Calculated properties

Within TASK, chalcopyrite GaCuTe<sub>2</sub> (under uniaxial strain of +1% in the [100] direction) is found to have a calculated VBM–CBM gap of 1.06 eV. Experiment gives unstrained GaCuTe2 (chalcopyrite, I-42d) a band gap of 1.23 eV.
Within HSEsol, omega-Nb [P6/mmm] (+1.5% uniaxial strain along [1-100]) is found to have a calculated VBM–CBM gap of 0.00 eV. In experiments on unstrained Nb (Im-3m), the band gap is 0 eV (a metal, no gap).
MgCdZn2S4 [I-42m] (+1.5% uniaxial strain along [110], other dimensions held) was studied in DD-PBE0, where its calculated VBM–CBM gap equals 3.43 eV.
Cu<sub>4</sub>IrTi [F-43m] was studied in LDA, where its calculated VBM–CBM gap equals 0.00 eV.
Zn<sub>4</sub>KP<sub>2</sub>As [P4/mmm] was studied in PBEsol+SOC, where its calculated VBM–CBM gap equals 0.23 eV.
Within DD-RSH-CAM, pyrite-type SiN<sub>2</sub> is found to have a calculated VBM–CBM gap of 7.59 eV.
RbNa2SbO4 [I-42m] was studied in HSE06, where its calculated VBM–CBM gap equals 4.48 eV.
Within evGW0@r²SCAN, ScBaF<sub>5</sub> [P4/mmm] (cell parameters taken from BaYF<sub>5</sub>) is found to have a calculated VBM–CBM gap of 9.44 eV.
Within PBEsol, MgGeP<sub>2</sub>O<sub>8</sub> [C2/m] is found to have a calculated VBM–CBM gap of 3.42 eV.
Within r2SCAN, Pd<sub>2</sub>NbTi [P4/mmm] is found to have a calculated VBM–CBM gap of 0.00 eV.
Ti2N [P-3m1] (+1.2% shear strain between [11-20] and [1-100]) was studied in HSE06, where its calculated VBM–CBM gap equals 0.00 eV.
Within r²SCAN+SOC, Cd<sub>3</sub>MgS<sub>4</sub> [C2/m] (cell parameters taken from MgCd<sub>3</sub>Se<sub>4</sub>) is found to have a calculated VBM–CBM gap of 1.38 eV.
Within DD-r²SCANH, SnCdLi<sub>2</sub>S<sub>3</sub>Se [Cm] is found to have a calculated VBM–CBM gap of 3.34 eV.
Within PBEsol, PbCdSeTe [P3m1] is found to have a calculated VBM–CBM gap of 0.70 eV.
LiSeO<sub>3</sub>F [C2/m] was studied in DD-r²SCANH, where its calculated VBM–CBM gap equals 8.96 eV.
BiSnAg [F-43m] was studied in PBEsol, where its calculated VBM–CBM gap equals 0.00 eV.
monoclinic NiP<sub>2</sub> (+1.5% equibiaxial strain in (010)) was studied in LDA, where its calculated VBM–CBM gap equals 0.38 eV. When unstrained NiP2 (C2/c) is measured, the optical gap is 0.73 eV (300 K, direct).
B<sub>5</sub>N<sub>3</sub>As<sub>2</sub> [Amm2] was studied in HSE06, where its calculated VBM–CBM gap equals 0.00 eV.
Within HSE12, Zr<sub>3</sub>BN [R32] (cell parameters taken from Zr<sub>3</sub>CN) is found to have a calculated VBM–CBM gap of 0.00 eV.
Within SCAN+rVV10, SnBa<sub>2</sub>O<sub>4</sub> [Fddd] is found to have a calculated VBM–CBM gap of 3.09 eV.
Ta<sub>4</sub>CP<sub>2</sub>N [P-3m1] (cell parameters taken from V<sub>4</sub>CP<sub>2</sub>N) was studied in r2SCAN, where its calculated VBM–CBM gap equals 0.00 eV.
Within HSE12s, ZnNiCaSi<sub>2</sub> [I-4m2] is found to have a calculated VBM–CBM gap of 0.00 eV.
Within PBEsol, ZnNa<sub>2</sub>GeCl<sub>6</sub> [R3] is found to have a calculated VBM–CBM gap of 3.47 eV.
Within r2SCAN, ScZrIn6 [P4/mmm] is found to have a calculated VBM–CBM gap of 0.00 eV.
CsCdBi [P4/nmm] (+1.8% shear strain between [100] and [001]) was studied in HSE06, where its calculated VBM–CBM gap equals 0.00 eV.
Within GW (G0W0@HSE06), NbAu<sub>3</sub>SeTe<sub>3</sub> [R3m] is found to have a calculated VBM–CBM gap of 1.69 eV.
Zr5Te [C2/m] was studied in PBEsol, where its calculated VBM–CBM gap equals 0.00 eV.
Pt<sub>2</sub>Si<sub>2</sub>S<sub>3</sub>O<sub>3</sub> [Cm] was studied in DD-RSH-CAM, where its calculated VBM–CBM gap equals 3.31 eV.
Within HSE06, AgNaBeSiSe<sub>4</sub> [I-4] is found to have a calculated VBM–CBM gap of 2.61 eV.
Within HSE06, GeC [Iba2] is found to have a calculated VBM–CBM gap of 0.92 eV.
Within r2SCAN, Mo<sub>2</sub>VNb<sub>5</sub> [C2] (under uniaxial strain of -4.5% in the [100] direction) is found to have a calculated VBM–CBM gap of 0.00 eV.
Hg<sub>2</sub>MgSe<sub>3</sub> [P6<sub>3</sub>mc] (cell parameters taken from MgCd<sub>2</sub>Se<sub>3</sub>) was studied in ωB97X, where its calculated VBM–CBM gap equals 4.79 eV.